AM05 run on MnSnF6 in Fm-3m, no. 225 (remark: not the ground state) finished: me* = 0.56 m_0
GGA-PBEsol run on KAlS2 in C2 finished: me* = 0.37 m_0
GGA-PBEsol run on Na4GaI3Cl2 in Cm, no. 8 (remark: doubtful) finished: me* = 0.70 m_0
r²SCAN run on Na3CrH6 in R-3, no. 148 finished: me* = 0.89 m_0
rSCAN run on Na2InAlSe4 in I-4 finished: me* = 0.26 m_0
r²SCAN run on RbLi2As in Fm-3m, no. 225 finished: me* = 0.49 m_0
GGA-PBEsol run on Cd2HgZnS4 in P-4m2, no. 115 finished: me* = 0.09 m_0
rMS-RPBEl run on AgHgPS4 in Pc finished: me* = 0.33 m_0
HSE run on Sn2Ge2SSe3 in R3m, no. 160 finished: me* = 0.30 m_0
r²SCAN run on ScYAl2N4 in P2/m, no. 10 finished: me* = 0.37 m_0
GGA-PBEsol run on ordered Mg0.75Cd0.25O in P3m1, no. 156 finished: me* = 0.32 m_0
GGA-PBEsol run on Cs2HgBr3Cl in Cm (remark: doubtful: it relaxed to a cell whose proportions differ from the given one's by over 8%) finished: me* = 0.34 m_0
r²SCAN run on InTaF6 in R-3m, no. 166 (remark: doubtful: two programs disagree under PBEsol) finished: me* = 2.01 m_0
MS-B86bl run on NaKHgTe in F-43m, no. 216 finished: me* = 0.31 m_0
GGA-PBEsol run on NaRb2TlCl6 in R-3 finished: me* = 0.58 m_0
DFT-LDA run on KLaTi2O6 in C2/m, no. 12 finished: me* = 1.20 m_0
r²SCAN run on LuInSb2O8 in Cm, no. 8 finished: me* = 0.34 m_0
DFT-LDA run on MgGa2PbN4 in I-42m finished: me* = 0.11 m_0
r²SCAN run on KSrHgSb in F-43m, no. 216 finished: me* = 0.22 m_0
HISS+SOC run on AgMgInS3 in Cm, no. 8 finished: me* = 0.23 m_0
r²SCAN run on MgHg2S3 in Imm2, no. 44 finished: me* = 0.13 m_0
r²SCAN run on InGa2Al2P5 in Imm2, no. 44 (remark: doubtful) finished: me* = 0.36 m_0
r2SCAN+rVV10 run on ordered ZnS0.8Se0.2 in R3m, no. 160 finished: me* = 0.17 m_0
EV93 run on CsSnCO3F in P-6m2, no. 187 finished: me* = 0.61 m_0